r2SCAN-D4//ωB97X-D3(BJ) (ωB97X-V for some structures) predicts that the gas-phase ligand-exchange reaction MoF₆ + AlCl₃ → MoClF₅ + AlCl₂F (remark: not checked against measurements) has a ΔHTS (298 K, singlet, step 1 of 2, vs. separated reactants) of -26.8 kJ/mol.
r2SCAN ΔSCF gives a V_{Si}-Hᵢ pair in N2 O1 Si2 [Cmc2₁] (charge -3, atom: Si with 3 N at 1.62 to 1.78 Å and 1 O at 1.67 Å, 2.9 Å from the defect) (remark: such values missed their lab check; the frozen core may make Si's shifts 10 to 20% too large) a Si 2p core-level binding energy shift from the defect-free crystal of -2.89 eV, an initial-state contribution to the Si 2p core-level shift relative to the perfect crystal of -2.85 eV and a screening contribution to the Si 2p binding-energy shift with respect to the pristine crystal of -0.04 eV.
r2SCAN+rVV10 predicts that SiH₃(NiPr₂) adsorbed on the bare (110) facet of Ta (coverage 0.81 per nm², reacted: split into SiC6H14N (on Ta) and 3 × H (on Ta), 3 Si-H bonds opened) (remark: this method missed its lab check; other products may be lower) has a reactive adsorption energy relative to the gas-phase molecule (negative = exothermic) of -5.67 eV.
TASK predicts that O vacancy with 2 added H atoms near the amorphous Al₂O₃/amorphous In₃GaZn₂O₈ interface (in the amorphous Al₂O₃, 5.2 Å away from interface 1) (remark: one site in one model; the passivant doesn't stay bonded at the defect; the same calculation in HSE06 missed its lab check) has a thermodynamic charge-state transition energy (+4/+2) measured from the valence band top of amorphous In₃GaZn₂O₈ of 0.61 eV.
LDA on rescaled PBEsol geometries predicts that the step along [1-11] on the (110) surface of RuAl [Pm-3m] (unreconstructed, one layer high, from the vicinal (5 4 -1) surface with terraces 10.9 Å wide) (remark: the same calculation in r2SCAN+rVV10 missed its lab check) has a step energy per repeat unit along the edge of 829 meV and an E_step per unit length of 161.7 meV/Å.
rev-vdW-DF2 predicts that CHCCHCHCHC* → CCHCHCHC* + CH* on Ir(111) (remark: not checked against measurements) has an energy of reaction with all species adsorbed separately of -0.52 eV.
ωB97X-D3(BJ) gives gaseous GaH3(OMe2)⁺ (doublet, cation of: (dimethyl ether)trihydridogallium) a largest angle subtended at Ga by H and O of 109 degrees.
r2SCAN+rVV10 gives (2,4-dimethylpentadienyl)(ethylcyclopentadienyl)ruthenium adsorbed on Si(100)-(2×1), with one Cl on each dimer atom (0.85 intact molecules per nm²) (remark: the gap nearly closes, so it's sensitive to the cell and method) a total Bader charge summed over the adsorbate atoms, net of nuclear charge of 0.05 e and an adsorption-induced vacuum level shift of -0.47 eV.
PBEsol predicts that a Ti_{Y}-V_{Y} pair in C-type Y₂O₃ (in the lowest-energy configuration along its migration path) (remark: a rival form or path lies close; not checked against measurements) has a lowest eigenvalue of the elastic dipole tensor in charge state -2, with the Fermi level at the VBM (positive for lattice expansion) of -9.4 eV, an intermediate principal double-force moment of the defect (elastic dipole, positive = expansive), charge -2, Fermi level at the top of the valence band of -3.6 eV and a highest elastic dipole principal value for the defect with charge -2, Fermi level at the top of the valence band (expansion positive) of 2.9 eV.
ωB97M(2)//PBE0-D3(BJ) gives the gas-phase reaction Ta(iPr)Cl4 → TaHCl4 + propene (remark: not checked against measurements) a heat of reaction at 298 K (ΔH, negative if exothermic) of 114.0 kJ/mol.
ωB97M-V//ωB97X-D3(BJ) predicts that gaseous SiH2(C2H4) (name: (ethylene)dihydridosilicon) (remark: not checked against measurements; the ion is at best metastable) has an adiabatic electron affinity (rearranged anion) of -0.53 eV.
rev-vdW-DF2 predicts that gaseous Cu(OAc) (from the crystal with space group P21/m, 4 formula units per primitive cell) (remark: a free molecule has an imaginary mode) has a dipole moment of 1.26 D.
LAK + Boltzmann transport gives Al-terminated CsCl-type NiAl(100) under a thin melt-quenched Al2O3 layer (layer coverage 50 nm⁻², mean over 2 configurations, surface supercell area 131 Å²) (remark: the same calculation in r2SCAN missed its lab check on pure metals; a learned potential made the layer) a diffuse scattering fraction 1 - p (0 for specular scattering) of 0.665 and a Δρ·d per surface, thick-film limit of 7.50 μΩ cm nm.
HSE06 predicts that O vacancy with 2 added F atoms near the amorphous HfO₂/amorphous In₂O₃ interface (in the amorphous In₂O₃, 6.5 Å away from interface 1) (remark: one site in one model; this method missed its lab check) has an isotropic part of the 17O hyperfine tensor at the atom with the largest spin, charge state +1 of -37.3 MHz.
harmonic transition-state theory on optB88-vdW//rev-vdW-DF2 gives dissociation of adsorbed Ru(C₂H₅) into Ru* and C₂H₅* on Ru(101̄1) (remark: the same calculation in rev-vdW-DF2 missed its lab check on barriers; an earlier saddle may be higher) a log10 of the forward rate constant in s⁻¹ at 200 °C of 6.5, a log10 of the forward rate constant in s⁻¹ at 300 °C of 7.4, a log10 of the forward rate constant in s⁻¹ at 400 °C of 8.1 and a base-10 logarithm of the per-site reverse rate constant in s⁻¹ at 300 °C and unit coverages of 9.5.
r2SCAN with HSE06 band edges gives P on O's site in monoclinic HfO2 [P21/c] (on the 4e site with 3 Hf + 1 O neighbours at a mean 2.19 Å, in the growth that favours it most, with chemical potentials relative to the elements of -0.16 eV for P and -4.35 eV for O) (remark: not checked against measurements) a charge-state +3 formation energy (EF at the VB maximum) of -4.62 eV, a charge-state +2 formation energy (EF at the VB maximum) of -1.73 eV, a charge-state +1 formation energy (EF at the VB maximum) of 0.90 eV, a charge-state 0 formation energy (EF at the VB maximum) of 4.41 eV, a charge-state -1 formation energy (EF at the VB maximum) of 7.65 eV and a formation energy for EF in the middle of the band gap of 3.74 eV.
ωB97X-D3(BJ) predicts that gaseous Mo(CO)2(CNMe) (name: dicarbonyl(methyl isocyanide)molybdenum) has a shortest Mo–C bond length (central atom to ligand) of 1.893 Å, a maximum Mo–C distance (central atom to ligand) of 1.962 Å, a minimum bond angle θ(C–Mo–C) of 86 degrees and a largest C–Mo–C bond angle of 87 degrees.
LDA predicts that a 5-layer stack of MoS2 in AbA BcB AbA BaB CbC stacking (site order: bottom to top, uppercase = anion) (remark: not checked against measurements) has a lattice constant (fixed at the monolayer value) of 3.120 Å, an electrostatic potential offset between vacuum plateaus (top minus bottom) of 82.8 mV and a 2D polarization Pz (+z upward, normal to the layers) of 0.733 pC/m.
ωB97M(2)//PBE0-D3(BJ) predicts that the gas-phase reaction ZnMe(iBu) → ZnMe + iBu (remark: the same calculation in ωB97M-V missed its lab check) has a bond-breaking enthalpy at 298 K of 300.1 kJ/mol.
PBE0-D3(BJ)//ωB97X-D3(BJ) gives the NF₂⁺ + CF₃ + 2e⁻ fragmentation channel of gas-phase CF₃NF₂ under electron impact (parent molecule: pentafluoromethylamine) a thermochemical threshold at 0 K of 14.16 eV.
HSE06 on r2SCAN geometries gives an O atom (bonded to 2 In and 2 Zn; 2.77 Å from the defect) at interstitial H (charge -1; as H on metal; nearest metals Zn at 1.7 Å, In at 1.9 Å, In at 3.0 Å, In at 3.3 Å and Ga at 3.4 Å) in In-Ga-Zn oxide (amorphous, 3:1:1 metal atomic ratio) (remark: such values missed their lab check; a learned potential made the glass; usually not the lowest form at this charge; the sign means little, as η is near 1) a ¹⁷O C_Q of 1.78 MHz.
r2SCAN+rVV10 gives a gain peak (mostly the Ge-H stretch of GeH bonded to four Ge) in the infrared difference spectrum (after less before, reacting groups only, field normal to the surface, 20 cm-1 line width) of the step GeH3* → GeH* + H2(g) (at two bonded surface atoms (Ge-GeH3 and Ge-H)) on Ge(110) surface with all other sites capped by H (A_cell = 1.4 nm²) (remark: the product may have lower forms) a harmonic frequency of 2022 1/cm.
ωB97M-V/SMD//B3LYP-D4 gives the aqueous cleavage of the B-N bond of B(OH)2-NHSiH3 (a cluster model of SiBN) by HF2⁻ (3 further explicit waters, etchant at 1 mol/L, associative path) (remark: this method missed its lab check) a ΔEel(separated reactants → product complex) of -50.7 kJ/mol.
RPBE//rev-vdW-DF2 gives amidinate-to-amidine conversion on Co(0001) (iPr-amd* + H₂O* → HiPr-amd* + OH*) (HiPr-amd: N,N'-diisopropylacetamidine, iPr-amd: N,N'-diisopropylacetamidinate) an activation energy Ea (reference: reactants adsorbed separately) of 0.55 eV.
r2SCAN+rVV10 predicts that a surface Zn atom (bonded to 4 O; 1.2 Å below the adsorbate-free surface's top heavy atom; one of 3 alike) beside reacted SiCl4 (split into Cl3Si (on O) and Cl (on Zn)) on hydroxylated w-ZnO(0001) with a bridging OH coverage of 5.6 nm⁻² (coverage 0.92 × 10¹⁴ cm⁻²) (remark: the slab has an unscreened polarization field; other products may be lower) has a Zn-O bond length (min) of 1.97 Å and a longest Zn–O bond length of 2.11 Å.
optB88-vdW//r2SCAN+rVV10 gives tricarbonyl(2,3-dimethylbutadiene)ruthenium adsorbed on a full inhibitor layer of butanal (bound by butanal → C4H7O* + ½ H2; 5.6 per nm²) on pristine (100) surface of TiN (slab cell with a surface area of 1.78 nm²) (remark: not checked against measurements) a molecular adsorption energy (negative if bound) of -0.87 eV.
r2SCAN+rVV10 predicts that beryllium-doped wurtzite ZnO (16.7% of cation sites) (cell relaxed to zero stress, single Zn₄₀Be₈O₄₈ SQS, lowest-energy polarization inversion path found with no imposed uniformity, 48 f.u.) has a volume per cation at the transition state of 21.90 Å^3, a c/a (TS) of 1.624 and a calculated band-gap energy (at the transition state) of 1.8 eV.
PBE0-D3(BJ) on r2SCAN+rVV10 geometries predicts that the reaction Si-N + NH3 → Si-NH2 + H-N of one molecule with one Si-N bond in amorphous Si4O5N2 (mean over 3 typical bonds) (remark: the same calculation in r2SCAN+rVV10 missed its lab check on reaction energies; a learned potential made the glass; at some sites the attacked bond doesn't fully break) has a product-state energy with the free molecule plus empty glass as the zero of energy (negative = more stable) of 1.71 eV.
HSE06 on r2SCAN geometries predicts that an O atom (bonded to 3 Ga; 3.94 Å from the defect) at an O vacancy (charge +2; the missing O was bonded to 3 In and 1 Ga; nearest metals In at 2.2 Å, Ga at 2.2 Å, In at 2.4 Å, In at 2.9 Å and Zn at 3.5 Å) in non-crystalline InGaZnO₄ (remark: such values missed their lab check; a learned potential made the glass) has a ¹⁷O C_Q of 6.99 MHz.
r2SCAN-D4/SMD//B3LYP-D4 with 12 explicit outer waters gives the aqueous equilibrium [BaCl(H2O)7]⁺ + H2O ⇌ [BaCl(OH)(H2O)7] + H⁺ (remark: the same calculation in ωB97M-V/SMD missed its lab check; the method's mean absolute error on like measurements is 2.6 log units; a structure keeps a stray imaginary mode; a species often fell apart among outer waters) an acidity constant pK_a at 25 °C of 12.3.
PBE0-D3(BJ)//ωB97X-D3(BJ) gives the GeFCl + Cl⁺ + 2e⁻ channel in the electron ionization of gas-phase GeFCl₂ (remark: not checked against measurements) a thermochemical threshold at 0 K of 14.88 eV.
r2SCAN+rVV10 gives tetragonal (P42/nmc) HfO2 with Ca on 3.12% of the cation sites and compensating vacancies on 1.56% of the O sites (clamped to the polar phase's (111) plane at 0% biaxial strain, in its own lowest orientation, one quasi-random Hf31CaO63 cell) (remark: this method missed its lab check; the tetragonal cell is distorted, and is tetragonal only on average; linear only in small fields) an average low-frequency dielectric constant at constant strain of 36.8, a zero-frequency out-of-plane permittivity, strain-clamped, with the fourfold axis roughly 55° from the film normal of 34.7, a lowest principal clamped static permittivity ε^S of 20.8, an intermediate principal static dielectric constant at constant strain of 40.4 and a largest eigenvalue of the static dielectric tensor at fixed strain of 49.3.